First-principles data

Crystal & Symmetry & System & Theory & Remark & Result \\
\hline
bilayer of MoSSe (Se-Mo-S from the bottom) on MoSSe (S-Mo-Se from the bottom) in AbA CbC stacking & - & sites lettered from the bottom, anions in capitals & r2SCAN+rVV10 & not checked against measurements & Γ-point valence band edge referenced to the upper vacuum level -6.072 eV; layer-projected weight of the valence band maximum (VBM) on layer 1 from the bottom 50 %; layer-projected weight of the valence band maximum (VBM) on layer 2 from the bottom 50 %; E$_C$(K) − E$_{vac}$,top -4.586 eV; layer-projected weight of the conduction band minimum (CBM) on layer 1 from the bottom 50 %; layer-projected weight of the conduction band minimum (CBM) on layer 2 from the bottom 50 % \\
wurtzite GaN & P63mc & interstitial Li, in its lowest form at each charge & HSE06 & not checked against measurements & ΔV$_{rel}$ (q = +1, E$_F$ = E$_V$) 5.0 Å³; relaxation volume in charge state +1 with the Fermi level at the conduction band minimum 11.1 Å³; formation energy shift per percent of tensile biaxial (001) strain, q = +1, at E$_F$ = E$_V$ -122 meV/%; formation energy change per unit tensile strain under [100] uniaxial stress, q = +1, E$_F$ at the valence band maximum -41 meV/% \\
reaction SiH3OC(CH3)(CHC(CH3)(O))* → acac* + SiH3* on Sc/Si-terminated ScSi(010) (axes c < a < b) & - & acac: acetylacetonate & RPBE//rev-vdW-DF2 & the program warned about an electronic state; it probably has a faster way to split & apparent activation energy relative to the gas-phase reactant -1.59 eV \\
Pca2_1 Hf$_{0.5}$Zr$_{0.5}$O$_2$(111) ferroelectric capacitor with Cu(111) electrodes under short-circuit boundary conditions & - & 6 cation planes thick, ordered alloy, fcc Cu strained to fit the film, abrupt single-domain model, polarization counted from cubic fluorite, at the interface that the polarization points toward & r2SCAN+rVV10 & not checked against measurements; the electrode is strained by up to 5.7% & interface distance d from the film's terminal cations to the electrode's first atomic layer 2.79 Å; first-layer buckling of the electrode 0.45 Å; total Bader charge in the interface-side half of the electrode slab -0.72 e/nm²; mean Bader charge on the outermost oxygen atoms of the film -1.31 e; max. height of film O above the film's terminating cation layer 0.88 Å \\
Pca2_1 HfO$_2$ (011) slab in vacuum (8 cation layers) & - & polar axis c, with 1 × (O replaced by N on the positive face and H⁺ added on the negative face) per 37 Å² cell & one-shot HSE06 on r2SCAN+rVV10 orbitals and geometries & this method missed its lab check; sensitive to the arrangement of H; the k-mesh can miss a band edge & bulk-based ionization potential (IP) of the positive polar face 7.21 eV; depth of the bulk valence band maximum below the vacuum level of the negative polar face 6.92 eV \\
4-layer stack of BN in Ab Ca Bc Cb stacking & - & sites lettered from the bottom, anions in capitals & rev-vdW-DF2 & not checked against measurements & E$_{VBM}$ − E$_{vac}$ (top side) -6.040 eV; CBM energy referenced to the top-surface vacuum level -1.863 eV \\
Zn/Hf co-substituted wurtzite AlN with cation-site fractions of 25% Zn and 25% Hf & - & stress-free, one quasi-random Al24Zn12Hf12N48 cell, lowest unconstrained path found for polarization reversal in 48 formula units & r2SCAN+rVV10 & not checked against measurements & ferroelectric switching energy barrier 65.0 meV per formula unit \\
gaseous ZnCl2(PMe3)⁻ & - & doublet, anion of: dichloro(trimethylphosphine)zinc & ωB97X-D3(BJ) & - & center-to-ligand Zn-Cl separation 2.357 Å; Zn–P distance 2.487 Å; angle Cl-Zn-Cl 114 degrees; Cl-Zn-P bond angle (min.) 88 degrees; largest Cl–Zn–P bond angle 89 degrees \\